DFT results

Within HSE06, the (100) surface of CrSnO4 (I-4m2) (3.8 Å film) is found to have a maximum spin magnetic moment on a single atom of 1.716 μB.
Within r2SCAN, MgPd₆Ag₅(010) surface (Cmmm, No. 65) (18.0 Å slab) is found to have an average nearest-neighbor distance of 2.769 Å, a film thickness t from the outermost nuclear positions of 16.44 Å and a minimum nearest-neighbour distance of 2.687 Å.
Within revTPSS, NbCoSi (F-43m) is found to have an atomic volume of 14.5 Å³ per atom.
Within r2SCAN, a neutral niobium antisite on the molybdenum site (site 1 of 2) in NbMo₂ReS₈ (Pmm2, No. 25) (simulation box of 24 atoms) is found to have an electronic DOS in a window of about ±0.4 eV centered on the Fermi energy of 0.294 states/eV per atom.
Within r2SCAN, La₄YSn₃(101) surface (I4/mcm, No. 140) (11.1 Å slab) is found to have a surface energy of 0.89 J m-2.
Within HSE06, rhenium incorporated on the gold sublattice in fluorite-type AuAl₂ (1/16 substitution) (remark: doubtful) is found to have a substitutional energy of 2.16 eV.
Within PBEsol, silicon incorporated on the boron sublattice (site 6 of 6) in B₆As₅Sb (Pm, No. 6) (1/24 substitution) (remark: doubtful) is found to have a substitutional energy of 1.60 eV.
A neutral tin monovacancy in a sheet of ZrTi₂Sn₂Se₁₀ (simulation box of 30 atoms) was studied in HSE06 (remark: doubtful: a missing or small moment may come from starting with too little spin, or none), where its calculated largest E_g near the Fermi energy equals 0.727 eV and its calculated E_LUMO − E_HOMO equals 0.000 eV.
Within PBEsol, MoPt(101) surface (P4/mmm, No. 123) (4.5 Å slab) is found to have a surface energy of 2.37 J m-2.
Within r2SCAN, the (10-10) surface of NbFe3Ga2 (P-3m1) (7.1 Å film) is found to have an electronic DOS in a window of about ±0.2 eV centered on the Fermi energy of 0.706 states/eV per atom, a spin polarisation near the Fermi level of -29.70 % and a maximum spin magnetic moment on a single atom of 2.737 μB.
ordered PtSe₁.₈Te₀.₂ (Cm, No. 8) was studied in r²SCAN+D3(BJ), where its atomic volume equals 21.3 Å³ per atom.
Within PET-MAD-S 1.6 (machine-learned potential), CuTeSe (P2₁3, No. 198) is found to have a ΔH_f of -0.08 eV/atom.